{"compound": "tetragonal CaLa", "space_group": "P4/mmm", "system": "3:3 superlattice", "method": "DFT-PBEsol", "mass per unit volume [g/cc]": 4.007, "average nearest-neighbour interatomic distance [Å]": 3.632, "a [Å]": 3.701, "c-axis length [Å]": 16.24, "mean Ca–neighbor distance (12 nearest neighbors) [Å]": 3.817, "mean La–neighbor distance (12 nearest neighbors) [Å]": 3.675}
{"compound": "monoclinic Cd3ZnS2Se2", "space_group": "Pm", "method": "PET-MAD-S 1.6 (machine-learned potential)", "formation energy from the elements [eV atom⁻¹]": -0.82}
{"compound": "GaTe", "system": "nanosheet, bilayer, one layer rotated by 180°, Te directly above Te", "method": "PBE+D3", "bilayer E_bind per unit area [J/m²]": 0.167}
{"compound": "WSe2", "system": "sheet, two layers, parallel, Se over W", "method": "DFT (LDA)", "remark": "doubtful", "ionization energy [eV]": 5.25}
{"compound": "BiSbSeTe2", "system": "nanosheet, 2L, parallel, top-layer Te over bottom-layer Sb", "method": "r2SCAN+D3(BJ)", "remark": "doubtful", "ionization energy [eV]": 5.08}
{"compound": "tetragonal SrNaInHg", "space_group": "P4/nmm", "system": "1:1 superlattice", "method": "DFT-r2SCAN", "mass per unit volume [g/cc]": 6.058, "average nearest-neighbour interatomic distance [Å]": 3.338, "a [Å]": 5.372, "c-axis length [Å]": 8.092, "mean In–neighbor distance (8 nearest neighbors) [Å]": 3.386, "mean Hg–neighbor distance (8 nearest neighbors) [Å]": 3.341}
{"compound": "NaLiBi2Te4", "space_group": "Pmma", "system": "2 + 2 superlattice", "method": "PET-OMat-S (machine-learned potential)", "average volume per atom [Å³ per atom]": 32.0}
{"compound": "tetragonal Zn4S2TeSe", "space_group": "P-4m2", "system": "1:1 superlattice", "method": "PET-OMat-S (machine-learned potential)", "formation energy from the elements [eV atom⁻¹]": -0.67}
{"compound": "GeBi2SeTe3", "system": "sheet, two layers, parallel, Se over Te", "method": "r2SCAN+rVV10", "computed bandgap energy [eV]": 0.00}
{"compound": "trigonal YScO3", "space_group": "P3m1", "system": "1:1 superlattice", "method": "DFT-PBEsol", "CBM effective mass [m₀]": 0.95}
{"compound": "InGaS2", "system": "nanosheet, 2L, parallel, top-layer S over bottom-layer Ga", "method": "PET-OMat-S+D3(BJ) (machine-learned potential)", "bilayer E_bind per unit area [J/m²]": 0.284}
{"compound": "GaSb", "system": "nanosheet", "method": "rev-vdW-DF2", "DOS within ~0.2 eV of EF [states/eV per atom]": 0.430}
{"compound": "zincblende AlP", "method": "GLLB-SC", "CBM effective mass [m₀]": 0.34}
{"compound": "HfZnCd", "space_group": "Imma", "system": "1 + 1 superlattice", "method": "DFT-PBE", "remark": "doubtful: the average over energy may be far from the value at the Fermi level itself, and can even change the other way", "DOS within ~0.4 eV of EF [states/eV per atom]": 0.913}
{"compound": "rhombohedral Bi2FeRuO6", "space_group": "R3", "system": "2:2 superlattice", "method": "DFT-PBEsol", "remark": "doubtful", "magnetic moment per atom [μB/atom]": 0.40}
{"compound": "monoclinic wolframite ScNbO4", "method": "MACE-MPA-0 (machine-learned potential)", "formation energy from the elements [eV atom⁻¹]": -3.19}